Crystal & Space group & System & Functional & Remark & Result \\
\hline
Mo & Im-3m & randomly placed I atoms on Mo sites, 6.0 per 100 lattice sites & LDA on PBEsol geometries & - & density of states at the Fermi level 0.65 states/(eV atom) \\
reactant complex of the gas-phase oxygen transfer MoBr$_4$ + N$_2$O → MoOBr$_4$ + N$_2$ & - & spin multiplicity 3 & ωB97X-D3(BJ) & - & N-O distance (bond that the reaction breaks) 1.19 Å; N-O Mayer bond order (bond that the reaction breaks) 1.48; Mo-O distance (bond that the reaction forms) 2.56 Å; Mo-O Mayer bond order (bond that the reaction forms) 0.16 \\
AlN & F-43m & in tension along [100], other stresses relaxed & DFT (r2SCAN) & past the first instability in r2SCAN & distance between the Al-N neighbours that the load stretches most (at 22.5% tensile strain) 1.993 Å; distance between the Al-N neighbours that the load stretches most (at 25% tensile strain) 2.010 Å; distance between the Al-N neighbours that the load stretches most (at 27.5% tensile strain) 2.027 Å; distance between the Al-N neighbours that the load stretches most (at 30% tensile strain) 2.046 Å; distance between the Al-N neighbours that the load stretches most (at 32.5% tensile strain) 2.066 Å; distance between the Al-N neighbours that the load stretches most (at 35% tensile strain) 2.087 Å \\
adsorbed AlHI$_2$ on Al-terminated NiAl(100) & - & - & r²SCAN+rVV10//rev-vdW-DF2 & the same calculation in rev-vdW-DF2 missed its lab check on binding energies & harmonic free energy of adsorption at 10 Pa (200 °C) -1.74 eV; harmonic free energy of adsorption at 10 Pa (300 °C) -1.48 eV; harmonic free energy of adsorption at 10 Pa (400 °C) -1.22 eV \\
regular hafnium–oxygen bond near the interface of amorphous HfO$_2$ on monolayer WSe$_2$ & - & 2.4 Å into the amorphous HfO2 from interface 1, total charge 0, reaction: Hf-O + HF → Hf-F + H-O & HSE06+D3(BJ) & one path at one site in one model; not checked against measurements & forward barrier 1.05 eV; reverse barrier 1.26 eV; reaction energy (final less initial state) -0.21 eV \\
bare a-InGaZnO$_4$ (amorphous InGaZnO$_4$) surface & - & band of the antisymmetric deformation of CH3 bonded to Al (4 modes per cell) at the reacting site before the step AlMe2* → AlMe* + Me* (earlier: AlMe3 monomer dissociates at its bond to Me), in-plane cell area of 1.2 nm² & DFT (PBEsol) & such values missed their lab check in r2SCAN+rVV10; one small patch, and a learned potential made the glass & harmonic wavenumber (intensity-weighted mean) 1373 cm-1 \\
an O vacancy with added H near the interface of Al2O3 on GaN(0001) & - & 1.1 Å into the amorphous Al2O3 from interface 1, the Ga face, (0001), of GaN against Al2O3 & DFT (r2SCAN) & one site in one model; one charge is only metastable; the passivant doesn't stay bonded at the defect; includes a wider rearrangement of the stack; the same calculation in HSE06 missed its lab check & transition level above valence band of GaN (+2/+1) -0.35 eV \\
ZrO$_2$ (polar orthorhombic Pca2₁) doped with La on 12.5% of the cation sublattice and charge-balanced by vacancies on 3.12% of O sites & - & (001) thin film under 0% biaxial strain, one quasirandom Zr$_{28}$La$_4$O$_{62}$ supercell & r²SCAN+rVV10 & the polar phase is strongly distorted & mean polar displacement of the anions from their fluorite sites 0.180 Å \\
bare Co(0001) & - & C atom (in C6H6N; bonded to H and 2 C; one of 2 alike) of the adsorbed product of the step aniline → NHPh* + H* (aniline dissociates at a bond to H), coverage 1.19 per nm² & r²SCAN ΔSCF on r²SCAN+rVV10 geometries & not checked against measurements; the product may have lower forms & core-level C 1s binding-energy shift (relative to C bonded to H and 2 C in gaseous aniline, C-C 1.39 to 1.40 Å, after adding the adsorbate-free surface's work function) -0.18 eV; initial-state part of the C 1s shift (relative to C bonded to H and 2 C in gaseous aniline, C-C 1.39 to 1.40 Å, after adding the adsorbate-free surface's work function) 2.64 eV; final-state (screening) part of the C 1s shift (relative to C bonded to H and 2 C in gaseous aniline, C-C 1.39 to 1.40 Å, after adding the adsorbate-free surface's work function) -2.82 eV \\
O-site co-substituted SrZrO$_3$ perovskite (1 N + 1 F, 8-f.u. cell) & - & lowest-energy configuration found, zero stress, space group P1, pseudocubic axes a ≤ b ≤ c, single-domain response at 0 K and constant strain & DFT (PBEsol) & the same calculation in r2SCAN+rVV10 missed its lab check; the cell is polar, so this may be a frozen ferroelectric's response & lowest principal static permittivity 33.1; middle principal static permittivity 36.5; highest principal static permittivity 37.1 \\
non-crystalline Ga-Zn oxide of metal composition Ga:Zn = 5:1 & - & O atom (bonded to 3 Ga; 2.48 Å from the defect) at an O vacancy (charge +2; the missing O was bonded to 3 Ga; nearest metals Ga at 1.8 Å, Ga at 2.0 Å, Ga at 2.4 Å, Ga at 3.2 Å and Ga at 3.2 Å) & DFT (r2SCAN) & such values missed their lab check; a learned potential made the glass & quadrupole coupling C_Q of ¹⁷O 6.24 MHz; field-gradient asymmetry η 0.02 \\
rutile GeO$_2$ & - & (Al$_{\mathrm{Ge}}$ + N$_{\mathrm{O}}$) complex, charge +1, spin 1/2, about C1 symmetry, nucleus: N with 1 O at 1.42 Å, 1 Al at 1.89 Å and 1 Ge at 1.94 Å, part of the defect and with the most spin & r²SCAN on HSE06 geometries & this charge is never the stable one & quadrupole coupling eQVzz/h of ¹⁴N -6.48 MHz; net spin on the atom (in its Voronoi cell) 0.769 electrons \\
bixbyite Y$_2$O$_3$ & - & point defect Co$_{\mathrm{Y}}$, at the Y site with 6 O neighbors (average distance 2.28 Å), spin moment 3 μB in the -1 charge state and 2 μB in the -2 charge state, with the -1 charge state in a metastable structure & hybrid DFT (HSE06) & - & transition level above valence band (-1/-2) 4.95 eV; transition level below conduction band (-1/-2) 0.70 eV \\
fluorinated MgO(111) with 13.1 bridging F per nm² and 8.7 adsorbed HF per nm² & - & surface area of 0.92 nm² per cell & RPBE//r²SCAN+rVV10 & a rebuilt layer, which a real surface needn't reach & shift of the vacuum level from the unmodified surface (against the potential deep in the slab) -1.32 eV \\
β-phase Ga$_2$O$_3$(010), clean and reconstructed & - & recoil ejection of O from the surface, kicked atom O, the highest in the slab, with 2 O-Ga bonds to the surface, launched at 25° to the outward surface normal, azimuth random among open directions, cell area 1.37 nm², 0 K & r²SCAN molecular dynamics & not checked against measurements & outward kinetic energy left to the O once it has escaped (estimated after a recoil of 9.37 eV) 0.35 eV; outward kinetic energy left to the O once it has escaped (estimated after a recoil of 10.11 eV) 1.14 eV \\
non-crystalline Ga-Zn oxide of metal composition Ga:Zn = 2:1 & - & O atom (neighbours Ga at 1.99 Å (which has 6 O), Ga at 2.01 Å (4 O), Zn at 2.08 Å (4 O), Ga at 2.17 Å (5 O); 2.62 Å from the defect) at an O vacancy (charge +1; the missing O was bonded to 2 Ga and 1 Zn; nearest metals Ga at 1.7 Å, Ga at 1.8 Å, Zn at 2.1 Å, Zn at 3.1 Å and Ga at 3.3 Å) & LAK on r²SCAN geometries & a learned potential made the glass; this form is never the stable one in HSE06 & net s spin on the atom (in its PAW sphere) 0.010 electrons; net p spin on the atom (in its PAW sphere) 0.095 electrons \\
Cl(ads) on NbSi$_2$(10$\bar{1}$2) (Si termination, F precoverage 16.3 nm⁻²) & - & in-plane cell area 1.53 nm² & RPBE//rev-vdW-DF2 & the same calculation in rev-vdW-DF2 missed its lab check on clean surfaces; the surface itself rearranges; the layer has a lower arrangement that the search missed; may include a further rebuilding of the surface & adsorption energy (negative if bound) -2.11 eV \\
non-crystalline In-Ga oxide of metal composition In:Ga = 1:5 & - & O atom (bonded to 3 Ga; 3.60 Å from the defect) at an O vacancy holding one H (charge +1; as H on metal; the missing O was bonded to 1 In and 2 Ga; nearest metals Ga at 1.7 Å, Ga at 1.8 Å, In at 2.6 Å, Ga at 3.3 Å and In at 3.7 Å) & LAK on r²SCAN geometries & such values missed their lab check; a learned potential made the glass & quadrupole coupling C_Q of ¹⁷O 5.23 MHz \\
Si$_{0.5}$Ge$_{0.5}$(100)-(2×1), with one F on each dimer atom & - & etch step (*Ge)(*GeF)(*Si)SiF + F(g) → (*Ge)(*GeF)SiF2 + *Si• (F• breaking the Si-Si back bond), site with one Si atom initially bonded to one F (1.59 Å), one Si (2.36 Å) and two Ge (2.39, 2.47 Å), 1.22 nm² surface cell & r²SCAN+rVV10 & this method missed its lab check on barriers; a barrierless path may exist; a structure isn't fully relaxed; its electronic state is in doubt; one random arrangement of the alloy; semilocal DFT tends to lower or remove radicals' barriers; the etchant has already bound at the start; the saddle covers only part of the step; the saddle may be that of another motion & reverse barrier 0.89 eV \\
HfO$_2$ & Pca2$_1$ & (Ti$_{\mathrm{Hf}}$ + O$_{\mathrm{i}}$) complex, C1-symmetric defect at the 3-fold O site, q = +2 & PBEsol at r²SCAN's lattice & - & bond length O-O (the shortest at the defect) 1.445 Å; bond length O-O (the 2nd shortest at the defect) 1.471 Å \\
(0001)-oriented wurtzite-type Ga$_{0.67}$Sc$_{0.33}$N between B-terminated TiB$_2$(0001) electrodes at zero bias & - & film of 8 cation planes, ordered alloy, rarer cation arranged in zigzag chains, TiB$_2$ in the AlB$_2$ structure strained in-plane to the film, one polarization domain & r²SCAN+rVV10 & not checked against measurements; the electrode is strained by up to 5.3%; an electrode reconstructed; an interface reacted & out-of-plane polarization in the film's middle as a share of the bulk's 103 % \\
Zn adatom on Rh(111) precovered with 15.9 Zn atoms per nm² & - & in-plane cell area 1.57 nm² & rev-vdW-DF2 & - & net Bader charge on the adsorbate 0.05 e; work function change on adsorption -0.17 eV; highest harmonic wavenumber of the adsorbate 92 cm-1 \\
a-In–Ga–Zn–O with cation ratio In:Ga:Zn = 2:1:3 & - & O atom (bonded to 2 In and 2 Zn; 3.16 Å from the defect) at interstitial H (charge -1; as H on metal; nearest metals Zn at 1.6 Å, In at 1.9 Å, In at 3.1 Å, In at 3.3 Å and Zn at 3.5 Å) & DFT (r2SCAN) & not checked against measurements; a learned potential made the glass; usually not the lowest form at this charge; without the cell's charged background, about 0.2 eV higher per unit of positive charge; with the core hole its sign may differ & initial-state O 1s binding-energy shift (relative to its element's mean in the defect-free film) 0.05 eV; initial-state O 1s binding-energy shift (relative to the same atom without the defect) 0.05 eV \\
the reaction Cu(P(CH3)3)(acac)* → Cu(acac)* + P(CH3)3* on Al-terminated θ-CuAl2(001) precovered with 15.9 Al per nm² & - & 1.83 nm² cell, acac: acetylacetonate & harmonic transition-state theory on RPBE//rev-vdW-DF2 & may be too fast, as any rise to the separated fragments isn't counted & log10 of the reaction probability per collision from the gas (300 °C) -0.8 \\